Simulation summary

Formula; Space group; Case; lab value; Theory; Remark; Result
Mn3Ir intermetallic; P63/mmc, no. 194; (0001) slab, 4.0 Å film; -; PBE; doubtful; work function 5.03 eV
cadmium magnesium zinc oxide CdMgZnO3; P1, no. 1; -; -; MACE-MPA-0 (machine-learned potential); -; "transverse sound velocity v_t of the polycrystalline aggregate 2.458 km s⁻¹; Debye temperature derived from elastic moduli 343.9 K"
iridium nickel germanide IrNiGe2; P21/m, no. 11; -; -; PBEsol; -; volume 14.5 Å³/atom
CdZnO2; P3m1; P substituting for O (next to 4 Zn), 1 in 16; -; r2SCAN; -; substitution energy 4.44 eV
nickel silicide NiSi; Pmmn, no. 59; (100) slab, 4.4 Å film; -; r2SCAN; -; surface energy per unit area 1.61 J m-2
magnesium zinc oxide Mg2ZnO3; P21/m, no. 11; (100) slab, 15.3 Å film; -; r2SCAN; -; computed VBM–CBM gap 0.00 eV
potassium palladium oxide KPd2O3; R-3m, no. 166; barium replacing potassium (BaK), 1 in 8; -; r2SCAN; -; "net spin magnetisation per cell 1 μB; max. atomic spin moment m_s 0.502 μB"
MgO; P42/mnm; -; MgO (Fm-3m): band gap 7.83 eV; HSE06@PBE; -; computed VBM–CBM gap 5.22 eV